Simulation summary

compound, symmetry, system, method, result
TaSiC2, P3m1, P3m1 atomic arrangement with 38% mixed pairs, SevenNet-0 (machine-learned potential), shear modulus (Hill average) 71.17 GPa; Young's modulus (Hill average) 191.3 GPa; highest zone-centre vibration of the computed cell 826.9 cm⁻¹; energy relative to the P63mc order -35.85 meV/atom; Poisson's ratio (Hill average) 0.344; longitudinal speed of sound in a polycrystal 6.138 km/s
OsRuAs4, P2/m, -, PET-MAD-S 1.6 (machine-learned potential), shear modulus (Hill average) 120.7 GPa; Young's modulus (Hill average) 287.0 GPa; Poisson's ratio (Hill average) 0.189; longitudinal speed of sound in a polycrystal 5.736 km/s; transverse speed of sound in a polycrystal 3.554 km/s; elastic Debye temperature 452.7 K